{"compound": "InP (F-43m) with a substitutional germanium concentration of 1.2×10²¹ cm⁻³ (6.25% of the phosphorus sublattice)", "system": "r2SCAN+rVV10-optimized lattice of the undoped material, ordered uncharged dopants", "method": "r2SCAN meta-GGA", "remark": "not checked against measurements", "average relative lattice constant change expected on relaxing the supercell [%]": 0.240, "fractional lattice constant change divided by dopant number density [Å³]": 1.95, "calculated band gap change due to dopant-induced lattice strain alone [eV]": -0.042}
{"compound": "R3m InGaZnO4 with 25% of the Zn atoms replaced by Ti (3.1×10²¹ cm⁻³)", "system": "neutral impurities arranged periodically in a crystal with distinct Ga and Zn layers, at the pure host's r2SCAN lattice constants", "method": "r2SCAN meta-GGA", "remark": "not checked against measurements", "average relative lattice constant change expected on relaxing the supercell [%]": 0.629, "eigenstrain along the c axis [%]": 0.445, "lattice strain ε⊥c for an unconstrained cell [%]": 0.720, "fractional lattice constant change divided by dopant number density [Å³]": 2.05, "calculated band gap change due to dopant-induced lattice strain alone [eV]": -0.068}
{"compound": "phosphorus-doped SnO2 (space group P42/mnm) with 6.25% of the tin substituted (1.7×10²¹ dopant atoms/cm³)", "system": "periodic charge-neutral doping, pristine r2SCAN lattice constants", "method": "r2SCAN meta-GGA", "remark": "not checked against measurements", "average relative lattice constant change expected on relaxing the supercell [%]": -0.478, "eigenstrain along the c axis [%]": -0.647, "lattice strain ε⊥c for an unconstrained cell [%]": -0.393, "fractional lattice constant change divided by dopant number density [Å³]": -2.77, "calculated band gap change due to dopant-induced lattice strain alone [eV]": 0.173}
{"compound": "zinc-blende SiC (3C, F-43m) with 3.12% Sn substitution on the C sublattice (1.5×10²¹ dopants/cm³)", "system": "periodic charge-neutral doping, pristine r2SCAN lattice constants", "method": "r2SCAN meta-GGA", "remark": "not checked against measurements", "average relative lattice constant change expected on relaxing the supercell [%]": 1.209, "fractional lattice constant change divided by dopant number density [Å³]": 8.00, "calculated band gap change due to dopant-induced lattice strain alone [eV]": 0.024}
{"compound": "SiGe (F-43m) with a substitutional bismuth concentration of 1.5×10²¹ cm⁻³ (6.25% of the germanium sublattice)", "system": "ordered alloy, neutral dopants in a periodic supercell, undoped r2SCAN lattice parameters", "method": "r2SCAN meta-GGA", "remark": "not checked against measurements; rough, as the carriers share unlike valleys", "average relative lattice constant change expected on relaxing the supercell [%]": 0.656, "fractional lattice constant change divided by dopant number density [Å³]": 4.48, "calculated band gap change due to dopant-induced lattice strain alone [eV]": 0.030}
{"compound": "bismuth-doped SnO2 (space group P42/mnm) with 4.17% of the tin substituted (1.1×10²¹ dopant atoms/cm³)", "system": "periodic charge-neutral doping, pristine r2SCAN lattice constants", "method": "r2SCAN meta-GGA", "remark": "not checked against measurements", "average relative lattice constant change expected on relaxing the supercell [%]": 0.359, "eigenstrain along the c axis [%]": 0.418, "lattice strain ε⊥c for an unconstrained cell [%]": 0.330, "fractional lattice constant change divided by dopant number density [Å³]": 3.12, "calculated band gap change due to dopant-induced lattice strain alone [eV]": -0.127}
{"compound": "InGaZnO4 (R3m) with Sb on 11.1% of the Ga sites (1.4×10²¹ cm⁻³)", "system": "crystal with Ga and Zn in separate layers, periodic array of neutral dopants, at the undoped r2SCAN lattice", "method": "r2SCAN meta-GGA", "remark": "not checked against measurements", "average relative lattice constant change expected on relaxing the supercell [%]": 0.642, "eigenstrain along the c axis [%]": 0.509, "lattice strain ε⊥c for an unconstrained cell [%]": 0.708, "fractional lattice constant change divided by dopant number density [Å³]": 4.71, "calculated band gap change due to dopant-induced lattice strain alone [eV]": -0.071}
{"compound": "beta-Ga2O3 (C2/m) containing 3.2×10²¹ zirconium atoms per cubic centimeter in place of 8.33% of its gallium atoms", "system": "periodic array of neutral dopants, site beside 6 O, at the undoped r2SCAN lattice", "method": "r2SCAN meta-GGA", "remark": "not checked against measurements", "average relative lattice constant change expected on relaxing the supercell [%]": 1.481, "lattice strain along a if the cell were freed [%]": 1.750, "lattice strain along b if the cell were freed [%]": 1.739, "lattice strain normal to a and b if the cell were freed [%]": 0.953, "fractional lattice constant change divided by dopant number density [Å³]": 4.67, "calculated band gap change due to dopant-induced lattice strain alone [eV]": -0.353}
{"compound": "silicon (space group Fd-3m) substitutionally doped with bismuth to 3.9×10²⁰ atoms/cm³ (0.781 atomic percent)", "system": "periodic charge-neutral doping, pristine r2SCAN lattice constants", "method": "r2SCAN meta-GGA", "average relative lattice constant change expected on relaxing the supercell [%]": 0.175, "fractional lattice constant change divided by dopant number density [Å³]": 4.53}
{"compound": "bulk InP (F-43m) in which 3.7% of the phosphorus sites are occupied by silicon (impurity density 7.3×10²⁰ cm⁻³)", "system": "r2SCAN+rVV10-optimized lattice of the undoped material, ordered uncharged dopants", "method": "r2SCAN meta-GGA", "remark": "not checked against measurements", "average relative lattice constant change expected on relaxing the supercell [%]": 0.093, "fractional lattice constant change divided by dopant number density [Å³]": 1.28, "calculated band gap change due to dopant-induced lattice strain alone [eV]": -0.016}
{"compound": "InAs (F-43m) with a substitutional bismuth concentration of 1.1×10²¹ cm⁻³ (6.25% of the arsenic sublattice)", "system": "r2SCAN+rVV10-optimized lattice of the undoped material, ordered uncharged dopants", "method": "r2SCAN meta-GGA", "remark": "not checked against measurements", "average relative lattice constant change expected on relaxing the supercell [%]": 0.629, "fractional lattice constant change divided by dopant number density [Å³]": 5.66, "calculated band gap change due to dopant-induced lattice strain alone [eV]": -0.104}
{"compound": "4H-SiC:N (P63mc, 1.56% of Si sites, [N] = 7.6×10²⁰ cm⁻³)", "system": "periodic array of neutral dopants, site beside 4 C (quasi-cubic), at the undoped r2SCAN lattice, site symmetry m", "method": "r2SCAN meta-GGA", "remark": "not checked against measurements; another form is close in energy, and other methods may prefer it", "average relative lattice constant change expected on relaxing the supercell [%]": -0.137, "eigenstrain along the c axis [%]": -0.252, "lattice strain ε⊥c for an unconstrained cell [%]": -0.079, "fractional lattice constant change divided by dopant number density [Å³]": -1.81, "calculated band gap change due to dopant-induced lattice strain alone [eV]": 0.009}